Computed values

When a single W adatom on one layer of pseudomorphic W on Ta(110) is calculated with r2SCAN+rVV10 (remark: the added element's arrangement is assumed), the distance to the nearest W atom (at its lowest site) is 2.45 Å, the height above the clean surface's outermost atom (at its lowest site) is 1.35 Å, the Bader charge (at its lowest site) is -0.36 e and the magnitude of its Hirshfeld spin moment (at its lowest site) is 0.00 μB.

When an isolated Mo adatom on W(110) whose top layer contains Ir at a fraction of 1/4 is calculated with r2SCAN+rVV10 (remark: the added element's arrangement is assumed), the distance to the nearest W atom (at the easiest hop's saddle) is 2.32 Å, the height above the clean surface's outermost atom (at the easiest hop's saddle) is 1.83 Å, the Bader charge (at the easiest hop's saddle) is 0.06 e and the magnitude of its Hirshfeld spin moment (at the easiest hop's saddle) is 0.00 μB.

When a single ruthenium adatom at a B step with a triangular microfacet on Ru(0001), with W in every third edge site is calculated with DFT (PBEsol) (remark: the added element's arrangement is assumed), the distance to the nearest W atom (at the step's foot) is 2.49 Å, the Bader charge (at the step's foot) is -0.20 e and the magnitude of its Hirshfeld spin moment (at the step's foot) is 0.00 μB.

We ran rev-vdW-DF2 on a single Ir adatom on bare tetragonal W2N(001), of the β-Mo2N type (remark: the adatom is metastable, as it's lower once it enters or rearranges the surface; the surface is metastable, as it has a lower form) and found that its distance to the nearest W atom (at its lowest site) is 2.61 Å, its height above the clean surface's outermost atom (at its lowest site) is 1.43 Å, its Bader charge (at its lowest site) is -0.79 e and its magnitude of its Hirshfeld spin moment (at its lowest site) is 0.00 μB.